{"compound": "lanthanum zirconium nitride (LaZrN2)", "space_group": "#166", "system": "neutral V_{N} center, supercell of 28 atoms", "method": "HSE06", "density of states within about 0.4 eV of the Fermi level [states/eV per atom]": 0.244}
{"compound": "zirconium tin platinum sulfide (ZrSnPtS6)", "space_group": "#156", "system": "Sb_{S} center (site 2 of 6), 1 of 24 replaced", "method": "HSE06+D3(BJ)", "calculated gap between filled and empty levels [eV]": 0.000, "largest spin moment on one atom [μB]": 0.357}
{"compound": "YSc3O6", "space_group": "Pmn21", "method": "r²SCAN", "shear modulus (Hill average) [GPa]": 56.82, "Young's modulus (Hill average) [GPa]": 150.1, "energy of mixing from Sc2O3 and Y2O3 in the Pnma structure [meV/atom]": 58.08, "Poisson's ratio (Hill average)": 0.321, "longitudinal speed of sound in a polycrystal [km/s]": 6.695, "transverse speed of sound in a polycrystal [km/s]": 3.440}
{"compound": "Mn-Fe-Al compound MnFe2Al3", "system": "film with its surfaces parallel to the (101) planes, ≈8-Å-thick layer, film plane {310} in the underlying cubic frame, outermost Al exchanged for Cd", "method": "PBEsol", "remark": "doubtful", "net moment [μB/atom]": 0.9}
{"compound": "HMnCl3", "space_group": "#2", "system": "atomically thin sheet, 1L", "method": "HISS", "remark": "not the ground state", "largest spin moment on one atom [μB]": 4.621}
{"compound": "anatase titania", "space_group": "#141", "system": "Pd_{Ti} center, with 25% palladium", "method": "HISS", "calculated widest gap near the Fermi level [eV]": 3.627, "calculated gap between filled and empty levels [eV]": 3.627, "experiment": "undoped TiO2 (anatase, I41/amd): band gap = 3.2 eV"}
{"compound": "magnesium zinc selenide (MgZn4Se5)", "space_group": "#82", "system": "neutral Se_{i} center, 30-site supercell, all Δμ = 0 relative to the elemental phases", "method": "HSE06", "defect formation energy [eV]": 1.9}
{"compound": "MoPd5", "space_group": "Cmmm", "system": "(010) surface, 17.4 Å film", "method": "PBEsol", "work function [eV]": 4.7}
{"compound": "Hf-Zr-Rh compound HfZr2Rh3", "space_group": "#71", "method": "OFR2", "remark": "doubtful: it includes the strain energy of another functional's geometry", "energy of formation [eV/atom]": -0.9}
{"compound": "gallium aluminum arsenide (GaAl3As4)", "space_group": "#160", "method": "r²SCAN", "lattice constant a [Å]": 4.013, "lattice constant c [Å]": 78.63}
{"compound": "La-Ni-Pd compound La2Ni3Pd4", "space_group": "#69", "method": "WC", "density of states within about 0.4 eV of the Fermi level [states/eV per atom]": 0.921}
{"compound": "Y3RhGe3", "space_group": "P-1", "system": "neutral Ge vacancy (next to 1 Ge, 1 Rh and 7 Y), 28-atom cell", "method": "PBEsol", "density of states within about 0.4 eV of the Fermi level [states/eV per atom]": 0.658}
{"compound": "Ba-Zn compound Ba4Zn3", "space_group": "#166", "method": "HSE06", "density of states within about 0.4 eV of the Fermi level [states/eV per atom]": 0.881}
{"compound": "LaZnPO (100) surface", "space_group": "#129", "system": "slab thickness = 12.0 Å", "method": "LDA", "remark": "doubtful: it includes the strain energy of another functional's geometry", "surface energy [J/m2]": 1.0}
{"compound": "Mn-Au-Ga compound MnAu2Ga", "space_group": "#225", "method": "r²SCAN", "calculated band gap [eV]": 0.0}
{"compound": "La6AgGa", "space_group": "I4/mmm", "system": "(100) surface, 13.3 Å film", "method": "LDA", "density of states within about 0.2 eV of the Fermi level [states/eV per atom]": 1.096}
{"compound": "strontium oxide (SrO3)", "space_group": "#41", "system": "(100) surface, slab thickness = 17.6 Å", "method": "HSE12", "ionization energy [eV]": 5.5}
{"compound": "europium iron oxide (EuFeO3)", "space_group": "#62", "system": "(100) surface, slab thickness = 10.7 Å", "method": "HSE06", "remark": "not the ground state", "largest spin moment on one atom [μB]": 6.113}
{"compound": "In5GaAs4Sb2", "space_group": "Pmm2", "system": "neutral In vacancy (site 4 of 5), 24-atom cell, from the pure elements", "method": "optPBE-vdW", "remark": "doubtful: it includes the strain energy of another functional's geometry", "defect formation energy [eV]": 1.6}
{"compound": "W2S3Se", "space_group": "#1", "system": "Te_{S} center (site 2 of 3), 1 of 18 replaced", "method": "rVV10", "calculated widest gap near the Fermi level [eV]": 0.955, "calculated gap between filled and empty levels [eV]": 0.955}
{"compound": "Ca-Pt-Zn compound Ca2Pt3Zn", "space_group": "#166", "system": "neutral O_{i} center, 24-site supercell, all Δμ = 0 relative to the elemental phases", "method": "PBEsol", "defect formation energy [eV]": -1.3}
{"compound": "KInGe2O6 (001) surface", "space_group": "#15", "system": "slab thickness = 8.2 Å", "method": "r²SCAN", "ionization energy [eV]": 5.9}
{"compound": "Pd9Al2Bi", "space_group": "P4/mmm", "method": "HSE12s", "density of states within about 0.4 eV of the Fermi level [states/eV per atom]": 0.390}
{"compound": "gold silver sulfide (AuAg2S2)", "space_group": "#139", "system": "N_{S} center, 1 of 10 replaced", "method": "PET-OMat-S (machine-learned potential)", "remark": "doubtful: it includes the strain energy of another functional's geometry", "substitution energy [eV]": 3.0}
{"compound": "Cu-In-Sn compound CuInSn", "space_group": "#129", "method": "r²SCAN", "volume [Å³/atom]": 21}
{"compound": "ruthenium iridium silicide (RuIr3Si2)", "space_group": "#26", "system": "Pt_{Ir} center (next to 6 Ir, 2 Ru and 5 Si), 1 of 12 replaced", "method": "PET-OMat-S (machine-learned potential)", "substitution energy [eV]": 0.0}
{"compound": "Heusler HfCo2Sn", "space_group": "#225", "system": "Pd_{Co} center, 1 of 16 replaced", "method": "MACE-MPA-0 (machine-learned potential)", "substitution energy [eV]": -0.2}
{"compound": "Sr-Ir-In compound SrIr2In2", "space_group": "#139", "system": "(100) surface, slab thickness = 6.7 Å", "method": "LDA", "work function [eV]": 4.1}
{"compound": "AsP3", "space_group": "#6", "method": "rVV10", "volume [Å³/atom]": 21}
{"compound": "nickel copper oxide (NiCu2O4)", "space_group": "#70", "method": "HSE06", "density of states within about 0.4 eV of the Fermi level [states/eV per atom]": 0.169, "spin polarisation near the Fermi level [%]": -99.61, "largest spin moment on one atom [μB]": 2.007}
{"compound": "strontium magnesium silicide (SrMgSi4)", "space_group": "#191", "method": "r²SCAN", "lattice constant a [Å]": 4.488, "lattice constant c [Å]": 6.719, "density [g/cm³]": 3.178, "mean distance to the nearest neighbour [Å]": 2.666, "mean distance from Si to its 7 nearest neighbours [Å]": 2.687}
{"compound": "bismuth arsenide (Bi4As3)", "space_group": "#166", "system": "neutral As_{i} center, in the bismuth-rich limit, using a cell of 28 atoms", "method": "GAM", "remark": "doubtful: it includes the strain energy of another functional's geometry", "defect formation energy [eV]": 0.7}